Simulation summary

(100) Au3Ge2 surface (P-1, triclinic), slab thickness = 9.8 Å by r2SCAN => average DOS within approximately ±0.2 eV of the Fermi level 0.367 states/eV per atom
(10-10) Ca2Ag surface (P-62m, hexagonal), slab thickness = 7.1 Å by r2SCAN (remark: doubtful) => average DOS within approximately ±0.2 eV of the Fermi level 0.863 states/eV per atom
(001) BaCuSe2 surface (P4/nmm, tetragonal), slab thickness = 9.4 Å by HSE12s => average DOS within approximately ±0.2 eV of the Fermi level 0.296 states/eV per atom
(101) NbFe4Pt5 surface (P4/mmm, tetragonal), slab thickness = 10.8 Å by r2SCAN => average DOS within approximately ±0.2 eV of the Fermi level 0.585 states/eV per atom, electron spin polarization in an energy window around EF -36.24 %, largest atomic spin magnetic moment 3.424 μB
(101) Sc2O surface (I41/amd, tetragonal), slab thickness = 11.9 Å by HSE06 => average DOS within approximately ±0.2 eV of the Fermi level 0.505 states/eV per atom
YScIrZn, (110) thin film, ~10 Å thick, outermost Sc replaced by Lu by optB88-vdW => average DOS within approximately ±0.2 eV of the Fermi level 0.748 states/eV per atom
Zr2TiN (P63/mmc, hexagonal) by LDA => average DOS within approximately ±0.2 eV of the Fermi level 0.980 states/eV per atom
(110) TaNbMoMn surface (P4mm, tetragonal), slab thickness = 6.6 Å by HISS (remark: doubtful: the cells may be in different spin or electronic states, so their differences needn't come from the stated change) => average DOS within approximately ±0.2 eV of the Fermi level 0.535 states/eV per atom
ThAsS (P4/nmm), (100) surface, 9.9 Å film by r²SCAN+SOC => average DOS within approximately ±0.2 eV of the Fermi level 0.396 states/eV per atom
(100) HfRuPdGa surface (I-4m2, tetragonal), slab thickness = 10.5 Å by HSE06 => average DOS within approximately ±0.2 eV of the Fermi level 0.380 states/eV per atom
Sr6RhSb2, (10-10) film, about 8 Å thick (on the ordered crystal's own axes) by HISS+SOC => average DOS within approximately ±0.2 eV of the Fermi level 0.472 states/eV per atom
(110) Au5Ag4Zn4 surface (I4/m, tetragonal), slab thickness = 7.1 Å by PBEsol (remark: doubtful) => average DOS within approximately ±0.2 eV of the Fermi level 0.277 states/eV per atom
(11-20) BaZnAl2 surface (R-3m, rhombohedral), slab thickness = 4.3 Å by r²SCAN+D3(BJ)-ATM => average DOS within approximately ±0.2 eV of the Fermi level 0.578 states/eV per atom
(11-20) dititanium nitride surface (P-31m, trigonal), slab thickness = 10.2 Å by r²SCAN+D3(BJ) => average DOS within approximately ±0.2 eV of the Fermi level 0.949 states/eV per atom
(101) W5Mo4 surface (I4/mmm, tetragonal), slab thickness = 11.9 Å by HSE06 => average DOS within approximately ±0.2 eV of the Fermi level 0.585 states/eV per atom
(100) V3Mo3Al surface (P-1, triclinic), slab thickness = 10.2 Å by PBEsol => average DOS within approximately ±0.2 eV of the Fermi level 0.868 states/eV per atom
(110) LaYAgCu surface (P4mm, tetragonal), slab thickness = 10.0 Å by PBEsol => average DOS within approximately ±0.2 eV of the Fermi level 0.933 states/eV per atom
(110) CaHf4Zn5 surface (P4/mmm, tetragonal), slab thickness = 4.7 Å by PBEsol => average DOS within approximately ±0.2 eV of the Fermi level 1.206 states/eV per atom
La6In2N, (111) thin film, thickness ≈ 12 Å, indices referred to the ordered cell, Ga substituted for the outermost In by HSE06 => average DOS within approximately ±0.2 eV of the Fermi level 0.846 states/eV per atom
(110) Li2PtAl surface (F-43m, cubic), slab thickness = 6.4 Å by PBEsol => average DOS within approximately ±0.2 eV of the Fermi level 0.419 states/eV per atom
TaAu5 (C2/m) by r²SCAN+D3(BJ)-ATM => average DOS within approximately ±0.2 eV of the Fermi level 0.426 states/eV per atom
(10-10) discandium carbide surface (P-3m1, trigonal), slab thickness = 5.7 Å by r2SCAN => average DOS within approximately ±0.2 eV of the Fermi level 1.142 states/eV per atom
(100) ZrCo2As2 surface (P4/nmm, tetragonal), slab thickness = 7.9 Å by PBEsol => average DOS within approximately ±0.2 eV of the Fermi level 0.847 states/eV per atom, electron spin polarization in an energy window around EF -2.79 %, largest atomic spin magnetic moment 0.206 μB
Nb2Te (P4/nmm, tetragonal), 2D sheet, 2-layer-thick film by HSE06+D3(BJ) => average DOS within approximately ±0.2 eV of the Fermi level 0.588 states/eV per atom